Relaxed structures from a DFT study of a Ge dangling bond (backed by three Ge) near the interface of GeO2 on Ge(001)

They can include metastable forms and reference structures, such as a clean host or a free molecule. Learned potentials proposed many of the starting structures, and made any amorphous part.

A reaction's end (ClGe124H7O64), relaxed in r2SCAN:
196
Lattice="11.3532 0 0 0 11.3532 0 0.4811 -0.3806 28.5721" pbc="T T T"
H 4.29 9.289 0.046
O 4.967 4.827 0.092
O 5.754 0.573 0.59
O 3.135 2.804 0.808
O 8.551 8.208 0.772
H 11.112 5.413 1.004
Ge 7.192 1.358 1.315
Ge 2.004 7.42 1.297
Ge 9.734 9.451 1.308
Ge 1.95 1.63 1.449
Ge 4.251 4.012 1.497
Ge 10.152 4.345 1.524
Ge 3.83 9.156 1.48
Ge 7.425 7.092 1.645
Ge 8.575 11.167 2.641
Ge 0.149 2.731 2.744
Ge 2.916 5.61 2.741
Ge 0.163 8.378 2.655
Ge 3.027 11.161 2.713
Ge 5.888 2.779 2.821
Ge 5.705 8.335 2.839
Ge 8.712 5.578 3.018
Ge 10.041 1.242 4.077
Ge 1.491 9.86 4.146
Ge 4.467 1.24 4.151
Ge 1.521 4.175 4.182
Ge 7.156 9.835 4.156
Ge 7.23 4.153 4.31
Ge 4.368 6.888 4.263
Ge 10.186 7.026 4.259
Ge 2.989 2.703 5.52
Ge 8.677 2.667 5.589
Ge 2.93 8.398 5.569
Ge 8.644 8.436 5.556
Ge 5.826 11.229 5.645
Ge 11.432 11.236 5.582
Ge 5.781 5.528 5.702
Ge 0.17 5.559 5.672
Ge 1.537 1.312 6.955
Ge 7.258 1.278 7.041
Ge 4.361 4.08 7.05
Ge 10.072 4.116 7.018
Ge 7.24 7.006 7
Ge 4.369 9.799 7.002
Ge 10.031 9.824 7.03
Ge 1.575 6.978 7.06
Ge 0.149 2.711 8.426
Ge 5.809 2.677 8.432
Ge 8.635 5.556 8.395
Ge 5.81 8.399 8.427
Ge 11.459 8.382 8.424
Ge 2.942 11.236 8.378
Ge 2.974 5.536 8.471
Ge 8.647 11.228 8.484
Ge 4.354 1.276 9.825
Ge 7.228 4.13 9.802
Ge 10.036 6.958 9.844
Ge 1.547 9.805 9.802
Ge 10.096 1.299 9.866
Ge 1.539 4.115 9.886
Ge 4.42 6.962 9.856
Ge 7.203 9.811 9.886
Ge 8.661 2.758 11.227
Ge 5.814 5.497 11.245
Ge 2.976 8.409 11.222
Ge 11.519 11.201 11.249
Ge 5.736 -0.127 11.265
Ge 2.98 2.687 11.291
Ge 11.445 5.541 11.267
Ge 8.63 8.373 11.284
Ge 7.16 1.376 12.572
Ge 1.549 6.985 12.605
Ge 1.591 1.218 12.705
Ge 4.386 4.132 12.712
Ge 10.051 4.128 12.726
Ge 7.209 6.897 12.664
Ge 4.33 9.816 12.723
Ge 10.09 9.811 12.662
Ge 8.558 -0.072 13.892
Ge 11.504 2.632 14.048
Ge 5.712 8.278 14.017
Ge 5.82 2.727 14.142
Ge 2.908 5.561 14.05
Ge 11.565 8.391 14.079
Ge 8.644 5.578 14.159
Ge 2.974 -0.139 14.276
Ge 7.233 9.711 15.199
Ge 9.99 1.235 15.375
Ge 1.577 4.05 15.436
Ge 4.217 7.011 15.541
Ge 10.175 6.973 15.503
Ge 7.208 4.17 15.599
Ge 4.514 1.264 15.66
Ge 1.508 9.762 15.723
Ge 9.108 8.91 16.528
Ge 10.819 10.749 16.709
Ge 8.944 2.927 16.787
Ge 11.366 5.286 16.812
Ge 6.05 11.031 16.816
Ge 3.278 3.024 16.909
Ge 5.556 5.505 16.869
O 10.037 4.213 17.268
Ge 2.929 8.365 17.257
O 7.661 0.192 17.377
O 4.292 4.39 17.433
H 7.712 0.891 18.057
H 0.636 5.656 18.138
O 8.385 8.615 18.131
O 6.099 6.538 18.22
O 10.826 0.159 18.331
O 8.569 2.319 18.424
O 2.391 2.584 18.396
Ge 4.694 9.682 18.396
O 2.122 7.387 18.591
Cl 5.578 1.924 18.813
O 3.758 10.903 19.305
O 10.679 7.404 19.396
Ge 9.196 8.332 19.643
O 1.085 9.666 19.648
O 5.54 8.832 19.714
O 7.053 4.384 19.772
Ge 6.321 7.265 19.801
Ge 0.966 7.933 19.802
Ge 8.359 3.222 19.886
Ge 11.081 10.749 19.868
Ge 2.716 3.041 20.044
O 9.852 4.036 20.2
O 3.925 4.282 20.217
H 5.901 0.925 20.298
O 9.682 9.833 20.428
O 7.945 7.457 20.476
O 1.307 3.845 20.677
Ge 5.563 4.518 20.718
Ge 3.858 0.179 20.895
O 11.618 0.632 20.952
O 5.585 6.239 21.04
O 2.99 1.65 21.09
O 8.036 2.024 21.146
O 5.673 0.645 21.273
Ge 11.093 3.893 21.406
O 1.268 7.541 21.486
O 3.461 10.29 22.014
Ge 6.623 2.006 22.15
O 5.801 3.527 22.16
O 10.936 5.362 22.294
Ge 11.315 1.027 22.624
O 10.706 2.655 22.568
O 5.693 8.477 22.613
Ge 0.46 6.743 22.831
O 10.136 -0.089 23.212
Ge 4.436 9.536 23.252
O 10.473 7.587 23.64
O 1.362 0.957 23.671
O 3.436 2.857 23.675
O 7.724 6.459 23.714
O 6.996 1.564 23.758
Ge 6.14 7.222 23.786
O 1.74 6.306 23.947
O 4.7 6.189 24.002
H 3.878 3.625 24.056
O 5.064 10.921 24.113
O 3.258 8.679 24.203
Ge 2.103 2.238 24.609
Ge 9.261 6.751 24.626
Ge 3.22 6.977 24.614
O 7.962 10.386 24.589
Ge 6.604 0.121 24.676
Ge 9.58 -0.286 24.865
O 0.951 3.525 24.854
O 10.025 5.264 25.151
O 6.065 8.292 25.191
O 10.477 9.764 25.57
H 9.58 0.996 25.673
Ge 11.234 4.306 25.982
O 2.763 1.53 26.062
O 8.751 7.649 26.054
O 6.466 0.682 26.32
O 3.119 6.724 26.341
O 1.698 10.17 26.469
Ge 7.108 8.02 26.558
O 10.37 3.003 26.79
O 0.455 7.706 26.903
Ge 11.529 9.425 26.896
Ge 2.649 0.132 27.084
O 0.891 5.079 27.194
O 6.388 6.598 27.262
Ge 1.736 6.615 27.448
O 4.209 10.752 27.396
O 6.925 9.46 27.535
O 8.079 4.319 27.638
Ge 5.939 10.933 27.567
Ge 9.331 3.212 28.204
Ge 6.923 5.394 28.427
O 10.802 9.897 28.419
O 1.775 0.588 28.525
O 8.591 1.631 28.511

A reaction's end (ClGe124H5O63), relaxed in r2SCAN:
193
Lattice="11.3532 0 0 0 11.3532 0 0.4811 -0.3806 28.5721" pbc="T T T"
O 4.986 4.873 0.116
H 4.327 9.326 0.068
O 5.785 0.599 0.548
O 3.157 2.842 0.824
O 8.576 8.243 0.79
H 11.139 5.442 1.011
Ge 7.205 1.373 1.31
Ge 2.034 7.443 1.322
Ge 9.756 9.489 1.323
Ge 1.983 1.654 1.458
Ge 4.275 4.046 1.514
Ge 10.179 4.377 1.541
Ge 3.86 9.186 1.499
Ge 7.451 7.126 1.662
Ge 0.19 8.411 2.668
Ge 3.056 11.19 2.733
Ge 8.589 11.196 2.659
Ge 0.178 2.758 2.756
Ge 5.912 2.799 2.825
Ge 2.944 5.639 2.768
Ge 5.731 8.365 2.864
Ge 8.739 5.613 3.035
Ge 10.062 1.272 4.09
Ge 4.493 1.271 4.17
Ge 1.546 4.202 4.203
Ge 1.515 9.89 4.163
Ge 7.18 9.867 4.183
Ge 7.254 4.178 4.317
Ge 4.395 6.917 4.288
Ge 10.213 7.062 4.277
Ge 3.017 2.732 5.543
Ge 8.699 2.697 5.604
Ge 2.953 8.428 5.589
Ge 8.67 8.467 5.581
Ge 0.101 11.266 5.598
Ge 0.195 5.592 5.691
Ge 5.808 5.551 5.72
Ge 5.849 11.264 5.669
Ge 1.561 1.341 6.973
Ge 10.094 4.146 7.031
Ge 7.265 7.032 7.018
Ge 4.39 9.83 7.021
Ge 7.279 1.316 7.067
Ge 4.389 4.108 7.076
Ge 1.598 7.011 7.085
Ge 10.057 9.855 7.056
Ge 2.965 -0.088 8.4
Ge 0.17 2.741 8.44
Ge 8.662 5.584 8.413
Ge 5.829 8.425 8.442
Ge 8.667 -0.093 8.505
Ge 5.838 2.714 8.473
Ge 2.998 5.566 8.492
Ge 11.485 8.416 8.46
Ge 7.263 4.175 9.842
Ge 1.573 9.848 9.839
Ge 4.375 1.3 9.854
Ge 10.115 1.335 9.884
Ge 1.558 4.145 9.901
Ge 4.442 6.992 9.879
Ge 10.058 6.979 9.869
Ge 7.222 9.834 9.9
Ge 5.759 -0.11 11.29
Ge 11.533 -0.104 11.277
Ge 2.986 2.711 11.308
Ge 8.705 2.8 11.262
Ge 5.85 5.553 11.282
Ge 11.466 5.56 11.295
Ge 3.002 8.437 11.252
Ge 8.637 8.389 11.299
Ge 7.198 1.396 12.576
Ge 1.567 7.013 12.627
Ge 1.573 1.283 12.75
Ge 4.414 4.153 12.701
Ge 7.24 6.941 12.736
Ge 10.105 9.823 12.658
Ge 10.093 4.159 12.787
Ge 4.361 9.831 12.763
Ge 8.605 -0.046 13.894
Ge 2.974 5.608 14.043
Ge 5.83 2.729 14.122
Ge 5.76 8.341 14.118
Ge 11.562 8.418 14.092
Ge 11.538 2.703 14.174
Ge 8.675 5.59 14.216
Ge 2.944 -0.132 14.256
Ge 7.304 9.807 15.288
Ge 10.006 1.22 15.416
Ge 1.687 4.164 15.507
Ge 4.476 1.271 15.593
Ge 7.185 4.173 15.586
Ge 4.241 7.017 15.595
Ge 10.187 7.029 15.555
Ge 1.509 9.77 15.727
O 10.105 4.131 16.322
Ge 9.149 8.954 16.607
Ge 8.903 2.909 16.774
Ge 11.349 5.292 16.832
Ge 10.861 10.767 16.762
Ge 5.843 10.976 16.798
Ge 3.365 3.036 16.904
Ge 5.591 5.479 16.891
Ge 2.83 8.29 17.262
O 4.511 4.233 17.57
Cl 7.128 0.695 18.196
O 6.285 6.512 18.17
O 8.385 8.721 18.2
H 11.45 5.249 18.341
O 10.835 0.143 18.401
O 2.594 2.376 18.353
O 1.938 7.184 18.441
Ge 4.536 9.646 18.41
O 9.113 2.783 18.518
O 3.883 11.068 19.243
O 10.576 7.287 19.429
O 6.759 4.052 19.549
O 1.065 9.504 19.463
Ge 0.889 7.789 19.736
Ge 9.16 8.311 19.706
O 5.443 8.775 19.667
Ge 6.278 7.242 19.766
Ge 11.148 10.646 19.885
Ge 2.584 2.933 20.005
Ge 8.319 3.331 19.953
O 0.965 3.549 20.233
O 3.751 4.214 20.258
O 7.871 7.456 20.497
O 9.762 9.752 20.51
Ge 5.427 4.435 20.673
O 9.538 4.384 20.657
Ge 3.999 0.239 20.897
O 5.52 6.161 20.93
O 0.483 0.389 21.014
O 2.961 1.623 21.091
O 8.032 2.013 21.062
O 5.646 0.664 21.311
Ge 11.033 3.829 21.389
O 1.244 7.472 21.424
O 3.53 10.25 21.899
Ge 6.585 1.936 22.044
O 5.815 3.514 22.11
O 10.676 2.485 22.428
O 11.543 5.052 22.469
Ge 11.398 0.916 22.615
O 5.711 8.435 22.582
Ge 0.504 6.697 22.828
O 10.224 -0.201 23.21
Ge 4.489 9.569 23.184
O 10.356 7.425 23.428
O 1.407 0.94 23.704
O 7.067 1.579 23.672
O 3.437 2.887 23.673
O 7.671 6.384 23.723
Ge 6.118 7.208 23.794
O 4.65 6.222 24.026
H 3.897 3.639 24.065
O 1.679 6.535 24.107
O 5.115 10.918 24.098
O 3.318 8.772 24.2
Ge 6.653 0.171 24.612
Ge 2.132 2.239 24.623
Ge 9.225 6.691 24.583
O 7.991 10.398 24.588
Ge 3.234 7.098 24.674
Ge 9.626 -0.323 24.852
O 0.943 3.489 24.865
O 10.048 5.251 25.14
O 6.077 8.294 25.183
H 9.67 0.973 25.638
O 10.494 9.713 25.583
Ge 11.266 4.316 25.988
O 8.765 7.633 25.998
O 2.803 1.543 26.078
O 6.498 0.717 26.27
O 3.157 6.854 26.405
Ge 7.138 8.04 26.534
O 1.707 10.184 26.485
O 10.402 3.032 26.825
Ge 11.54 9.445 26.931
O 11.802 7.727 27.027
Ge 2.688 0.134 27.085
O 0.955 5.099 27.169
O 6.423 6.633 27.275
O 4.252 10.754 27.376
Ge 1.764 6.644 27.481
O 6.97 9.487 27.503
Ge 5.984 10.963 27.514
O 8.1 4.347 27.662
Ge 9.355 3.242 28.227
Ge 6.948 5.431 28.443
O 10.799 9.957 28.437
O 1.829 0.587 28.539
O 8.626 1.658 28.53

A reaction's end (ClGe124H7O64), relaxed in HSE06:
196
Lattice="11.3532 0 0 0 11.3532 0 0.4811 -0.3806 28.5721" pbc="T T T"
O 4.975 4.853 0.146
H 4.289 9.322 0.068
O 5.771 0.584 0.568
O 8.56 8.237 0.823
O 3.131 2.828 0.86
H 11.141 5.428 1.026
Ge 7.181 1.359 1.323
Ge 2.003 7.429 1.299
Ge 9.742 9.476 1.339
Ge 1.948 1.646 1.465
Ge 4.252 4.029 1.53
Ge 10.166 4.366 1.538
Ge 3.829 9.169 1.501
Ge 7.433 7.111 1.666
Ge 0.171 8.39 2.671
Ge 3.026 11.174 2.728
Ge 8.571 11.185 2.665
Ge 0.151 2.745 2.762
Ge 5.889 2.781 2.837
Ge 2.914 5.633 2.759
Ge 5.708 8.348 2.859
Ge 8.722 5.594 3.034
Ge 10.042 1.257 4.094
Ge 4.468 1.248 4.167
Ge 1.526 4.189 4.197
Ge 7.158 9.848 4.176
Ge 1.495 9.87 4.16
Ge 7.237 4.162 4.317
Ge 4.37 6.902 4.281
Ge 10.197 7.04 4.275
Ge 2.996 2.716 5.531
Ge 8.683 2.682 5.602
Ge 2.935 8.413 5.582
Ge 8.652 8.448 5.568
Ge 11.436 11.247 5.594
Ge 5.788 5.536 5.711
Ge 0.178 5.573 5.687
Ge 5.829 11.242 5.663
Ge 1.545 1.324 6.963
Ge 10.081 4.128 7.028
Ge 7.25 7.015 7.004
Ge 4.375 9.81 7.016
Ge 10.039 9.834 7.043
Ge 7.264 1.295 7.054
Ge 4.373 4.086 7.061
Ge 1.584 6.991 7.073
Ge 2.949 -0.103 8.389
Ge 0.158 2.721 8.433
Ge 8.645 5.568 8.402
Ge 5.822 8.409 8.431
Ge 11.47 8.395 8.44
Ge 8.656 -0.109 8.49
Ge 5.817 2.686 8.455
Ge 2.987 5.545 8.473
Ge 4.36 1.28 9.848
Ge 7.247 4.143 9.814
Ge 1.56 9.82 9.816
Ge 10.11 1.306 9.874
Ge 1.556 4.122 9.887
Ge 4.435 6.967 9.855
Ge 10.043 6.969 9.853
Ge 7.209 9.831 9.885
Ge 8.679 2.763 11.236
Ge 5.827 5.509 11.249
Ge 3.003 8.42 11.22
Ge 5.744 -0.127 11.287
Ge 11.531 -0.139 11.265
Ge 2.982 2.694 11.308
Ge 11.465 5.548 11.26
Ge 8.634 8.399 11.278
Ge 7.172 1.384 12.58
Ge 1.572 6.998 12.585
Ge 1.601 1.221 12.735
Ge 4.411 4.128 12.712
Ge 10.091 4.126 12.721
Ge 7.209 6.938 12.654
Ge 10.101 9.816 12.669
Ge 4.351 9.801 12.753
Ge 8.584 -0.05 13.901
Ge 2.942 5.584 14.022
Ge 11.52 2.636 14.095
Ge 8.677 5.614 14.08
Ge 5.729 8.278 14.085
Ge 0.238 8.398 14.06
Ge 5.842 2.733 14.155
Ge 2.981 -0.164 14.29
Ge 7.295 9.729 15.233
Ge 9.973 1.255 15.423
Ge 1.624 4.101 15.426
Ge 10.2 6.965 15.448
Ge 7.248 4.255 15.515
Ge 4.19 6.992 15.599
Ge 4.518 1.246 15.662
Ge 1.498 9.746 15.736
Ge 9.164 8.873 16.537
Ge 10.829 10.759 16.734
Ge 8.902 3.001 16.77
Ge 11.379 5.296 16.793
Ge 5.87 10.839 16.806
Ge 3.289 3.007 16.889
Ge 5.597 5.489 16.872
O 10.158 4.116 17.232
Ge 2.828 8.297 17.313
O 4.622 4.09 17.423
H 0.621 5.699 18.115
O 8.456 8.424 18.093
O 6.077 6.515 18.229
Cl 7.352 -0.016 18.338
O 8.269 2.555 18.339
O 10.838 0.143 18.358
O 2.45 2.586 18.378
Ge 4.538 9.61 18.442
H 5.385 2.899 18.555
O 2.044 7.282 18.61
H 6.082 1.58 18.996
O 5.415 2.231 19.26
O 3.914 11.038 19.262
O 10.643 7.294 19.502
O 1.04 9.569 19.564
Ge 9.175 8.251 19.661
O 5.466 8.774 19.682
Ge 6.261 7.226 19.825
Ge 0.923 7.854 19.842
Ge 8.287 3.297 19.901
O 6.986 4.465 19.855
Ge 11.087 10.688 19.875
Ge 2.714 3.025 20.05
O 9.829 4.024 20.169
O 3.896 4.297 20.183
O 9.673 9.773 20.377
O 7.877 7.456 20.484
O 1.256 3.806 20.579
Ge 5.499 4.52 20.807
Ge 4.03 0.253 20.901
O 11.655 0.509 20.989
O 2.991 1.635 21.05
O 7.984 2.079 21.112
O 5.493 6.254 21.071
Ge 11.074 3.866 21.366
O 5.649 0.583 21.47
O 1.241 7.53 21.524
O 3.497 10.292 21.915
Ge 6.543 1.943 22.086
O 5.754 3.501 22.191
O 10.962 5.313 22.29
O 10.716 2.603 22.497
Ge 11.325 0.984 22.629
O 5.687 8.498 22.626
Ge 0.432 6.712 22.854
O 10.155 -0.122 23.238
Ge 4.415 9.577 23.204
O 10.43 7.543 23.632
O 1.35 0.97 23.693
O 6.999 1.578 23.719
O 3.379 2.909 23.679
O 7.682 6.463 23.719
Ge 6.102 7.235 23.784
O 4.664 6.207 23.998
O 1.708 6.319 23.977
H 3.9 3.597 24.102
O 3.232 8.686 24.13
O 5.026 10.87 24.206
Ge 6.57 0.167 24.637
Ge 2.079 2.255 24.62
Ge 9.21 6.736 24.626
Ge 3.197 7.011 24.598
O 7.925 10.419 24.597
Ge 9.541 -0.276 24.87
O 0.901 3.512 24.874
O 9.994 5.269 25.17
O 6.022 8.26 25.208
H 9.559 1.026 25.646
O 10.413 9.795 25.646
Ge 11.21 4.321 25.991
O 8.706 7.638 26.047
O 2.748 1.567 26.075
O 6.441 0.704 26.298
O 3.091 6.784 26.33
O 1.66 10.233 26.479
Ge 7.075 8.03 26.557
O 10.363 3.031 26.826
Ge 11.511 9.473 26.928
O 0.455 7.763 26.974
Ge 2.64 0.17 27.091
O 0.87 5.122 27.18
O 6.383 6.625 27.315
Ge 1.727 6.644 27.44
O 4.19 10.799 27.441
O 6.88 9.474 27.517
Ge 5.927 10.961 27.541
O 8.072 4.328 27.692
Ge 9.331 3.228 28.232
O 1.781 0.629 28.538
Ge 6.921 5.415 28.453
O 10.824 9.929 28.472
O 8.614 1.652 28.567

A reaction's end (ClGe124H7O64), relaxed in HSE06:
196
Lattice="11.3532 0 0 0 11.3532 0 0.4811 -0.3806 28.5721" pbc="T T T"
O 4.955 4.873 0.132
H 4.285 9.294 0.071
O 5.764 0.542 0.616
O 3.129 2.824 0.849
O 8.552 8.23 0.81
H 11.122 5.416 1.01
Ge 7.18 1.35 1.335
Ge 1.992 7.429 1.304
Ge 9.734 9.469 1.329
Ge 1.941 1.645 1.456
Ge 4.244 4.032 1.517
Ge 10.153 4.358 1.541
Ge 3.82 9.162 1.506
Ge 7.421 7.108 1.656
Ge 0.158 8.387 2.67
Ge 3.013 11.171 2.722
Ge 8.57 11.177 2.667
Ge 0.144 2.738 2.76
Ge 5.879 2.784 2.829
Ge 2.904 5.626 2.757
Ge 5.7 8.342 2.86
Ge 8.706 5.59 3.029
Ge 10.037 1.25 4.096
Ge 4.454 1.248 4.156
Ge 1.514 4.183 4.195
Ge 7.149 9.843 4.175
Ge 1.484 9.867 4.158
Ge 7.225 4.157 4.317
Ge 4.36 6.896 4.28
Ge 10.181 7.035 4.271
Ge 2.984 2.709 5.528
Ge 8.67 2.674 5.602
Ge 2.922 8.407 5.58
Ge 8.638 8.439 5.567
Ge 11.426 11.239 5.597
Ge 5.775 5.528 5.712
Ge 0.16 5.565 5.681
Ge 5.811 11.241 5.652
Ge 1.535 1.317 6.963
Ge 7.239 1.29 7.05
Ge 10.065 4.123 7.029
Ge 7.237 7.006 7.006
Ge 4.363 9.807 7.012
Ge 10.023 9.824 7.042
Ge 4.355 4.079 7.06
Ge 1.566 6.983 7.066
Ge 2.939 -0.109 8.39
Ge 0.143 2.712 8.429
Ge 8.631 5.561 8.41
Ge 5.806 8.4 8.426
Ge 11.452 8.381 8.438
Ge 5.801 2.688 8.457
Ge 2.963 5.536 8.469
Ge 8.622 11.226 8.478
Ge 4.35 1.277 9.85
Ge 10.069 1.297 9.844
Ge 7.224 4.146 9.826
Ge 4.412 6.962 9.844
Ge 1.544 9.808 9.806
Ge 1.536 4.115 9.888
Ge 10.031 6.958 9.864
Ge 7.196 9.804 9.894
Ge 8.658 2.749 11.229
Ge 2.983 8.405 11.214
Ge 11.475 11.195 11.218
Ge 5.734 -0.141 11.281
Ge 2.967 2.693 11.306
Ge 5.804 5.529 11.258
Ge 11.445 5.531 11.276
Ge 8.623 8.376 11.305
Ge 7.175 1.354 12.577
Ge 1.56 6.984 12.595
Ge 1.518 1.217 12.661
Ge 4.398 4.139 12.712
Ge 10.048 4.114 12.729
Ge 7.187 6.932 12.7
Ge 4.326 9.796 12.735
Ge 10.091 9.809 12.681
Ge 8.6 -0.052 13.932
Ge 2.932 5.588 14.048
Ge 11.497 2.628 14.078
Ge 5.817 2.697 14.115
Ge 8.612 5.542 14.131
Ge 5.738 8.335 14.111
Ge 11.567 8.369 14.075
Ge 2.848 -0.189 14.179
Ge 7.286 9.79 15.308
Ge 1.59 4.076 15.417
Ge 10.161 6.92 15.442
Ge 4.352 1.228 15.463
Ge 10.008 1.24 15.464
Ge 7.229 4.108 15.582
Ge 4.245 7.001 15.584
Ge 1.514 9.709 15.742
Ge 9.164 8.845 16.528
Ge 5.86 -0.209 16.702
Ge 10.832 10.691 16.739
Ge 3.298 2.995 16.829
Ge 11.348 5.262 16.785
Ge 5.598 5.426 16.832
Ge 8.911 2.901 16.893
O 6.728 1.261 17.228
O 10.069 4.166 17.286
Ge 2.982 8.363 17.296
O 4.452 4.204 17.429
H 7.152 1.205 18.094
H 0.68 5.675 18.061
O 6.323 6.426 18.114
O 8.587 8.559 18.179
O 2.553 2.396 18.319
Ge 4.709 9.78 18.407
O 10.605 -0.116 18.454
O 8.633 2.322 18.561
O 2.232 7.273 18.565
H 8.705 -0.073 19.078
O 4.059 -0.212 19.324
O 10.798 7.18 19.388
O 1.179 9.514 19.48
O 6.722 4.024 19.624
O 5.567 8.757 19.571
Ge 6.364 7.214 19.672
Ge 9.326 8.111 19.683
Cl 7.611 11.027 19.723
Ge 1.061 7.79 19.771
Ge 11.183 10.518 19.938
Ge 2.599 2.98 19.955
Ge 8.255 3.245 19.986
O 1.065 3.746 20.243
O 3.804 4.208 20.194
O 9.612 4.267 20.339
O 7.972 7.3 20.403
O 9.969 9.451 20.624
Ge 5.422 4.514 20.713
O 5.52 6.239 20.863
Ge 3.997 0.331 20.968
O 0.391 0.396 20.983
O 2.865 1.647 21.041
Ge 11.035 3.906 21.281
O 8.006 2.238 21.382
O 5.566 0.896 21.47
O 1.326 7.516 21.478
O 3.556 10.322 21.946
Ge 6.497 2.142 22.247
O 5.741 3.717 22.23
O 11.169 5.255 22.324
O 10.778 2.579 22.359
Ge 11.387 0.976 22.584
O 5.719 8.495 22.614
Ge 0.525 6.727 22.833
O 10.185 -0.076 23.223
Ge 4.477 9.59 23.227
O 10.493 7.524 23.598
O 1.391 0.974 23.674
O 3.403 2.915 23.681
O 7.74 6.489 23.705
Ge 6.164 7.259 23.795
O 6.871 1.75 23.885
O 4.724 6.24 24.022
O 1.784 6.361 23.981
H 3.882 3.65 24.072
O 3.297 8.721 24.169
O 5.076 10.912 24.189
Ge 2.103 2.254 24.621
Ge 9.271 6.746 24.616
Ge 3.259 7.042 24.63
O 7.952 10.543 24.573
Ge 6.576 0.247 24.704
Ge 9.587 -0.211 24.86
O 0.902 3.485 24.878
O 10.02 5.265 25.165
O 6.104 8.311 25.197
H 9.646 1.084 25.644
O 10.416 9.823 25.627
Ge 11.227 4.315 25.998
O 8.763 7.654 26.035
O 2.782 1.548 26.062
O 6.441 0.702 26.38
O 3.128 6.805 26.356
O 1.661 10.235 26.465
Ge 7.132 8.031 26.56
O 10.369 3.035 26.836
O 0.468 7.761 26.927
Ge 11.511 9.471 26.908
Ge 2.65 0.158 27.088
O 0.904 5.122 27.166
O 6.425 6.607 27.261
Ge 1.738 6.656 27.439
O 4.191 10.765 27.442
O 6.912 9.458 27.541
Ge 5.926 10.925 27.588
O 8.059 4.305 27.692
Ge 9.322 3.213 28.238
Ge 6.917 5.41 28.439
O 1.781 0.63 28.524
O 10.823 9.91 28.455
O 8.603 1.635 28.563
